When gaseous TiCl⁺ (triplet, cation of: titanium monochloride) is calculated with ωB97M-V//ωB97X-D3(BJ) (remark: the singlet is spin-contaminated, so the true gap is probably about twice this), the electronic energy of the singlet state with respect to the triplet state is 0.43 eV.